DFT results

Task: estimate the rVV10 result for the neutral v_F defect (site 4 of 6) in AuSb2F12 in P-1, triclinic (30-atom cell, chemical potentials of the pure elements).
Answer: ΔEf 2.53 eV